Calculated properties

crystal; space group; method; result
Li₃Co₂H₉; P6₃/mmc, hexagonal; DFT (r2SCAN); "m* of holes parallel to the (001) plane 20 m₀; mh* along c 12 m₀"
Ba₃BiSb; P2₁/c, monoclinic; r²SCAN+rVV10; bulk elastic modulus 23 GPa